{"formula": "HfWZr2C4", "sg": "R-3m", "xc": "N12", "volume [Å³/atom]": 11.6}